First-principles data

compound  symmetry  functional  remark  energy of formation [eV per atom]
PtSiY2  Amm2, no. 38  rev-vdW-DF2  doubtful: it includes the strain energy of another functional's geometry  -1.1